Simulation summary

Formula  System  Method  Remark  Electron binding energy of occupied level 16, numbered downward from the highest with degenerate levels taken together [eV]  Electron binding energy of occupied level 17, numbered downward from the highest with degenerate levels taken together [eV]  Electron binding energy of occupied level 18, numbered downward from the highest with degenerate levels taken together [eV]  Electron binding energy of occupied level 19, numbered downward from the highest with degenerate levels taken together [eV]  Electron binding energy of occupied level 20, numbered downward from the highest with degenerate levels taken together [eV]
gaseous 4-MeC6H4NH2  name: 4-methylaniline  G0W0@ωB97X-D3(BJ)//ωB97X-D3(BJ)  not checked against measurements  21.7  23.3  23.8  26.0  28.4